Calculated properties

According to r2SCAN+U, Fe₃ZnCa₄Si₈O₂₄ [P2] has an energy above hull (E_hull) of 3 meV per atom and a volumetric mass density of 3.69 g/cm^3.
At the DFT-r2SCAN level, Ga₄ZnAg₃Ba₂ [P4̄m2] shows a plasma frequency ω_p of 4.37 eV, a v_F,rms of 5.36 ×10⁵ m/s, a resistivity–mean free path product (ρλ) of 15.3 ×10⁻¹⁶ Ω m², a minimum plasma energy ħω_p of 3.04 eV, a plasma frequency along the direction where it is highest of 4.90 eV and a figure of merit ρλ along the optimal transport axis of 11.8 ×10⁻¹⁶ Ω m².
At the DFT-r2SCAN level, AlFeNb₆ [Pm3̄] shows a maximum spin moment within an atomic sphere of 2.44 μ_B.
According to r2SCAN shifted to the HSE06 gap, AmCs₂F₆ [P3̄m1] has a n_∞ of 1.54, an electronic dielectric constant of 2.36, a refractive index at 589 nm of 1.55, a long-wavelength birefringence of 0.037, a Δn(589 nm) of 0.039 and an Abbe number V_d of 64.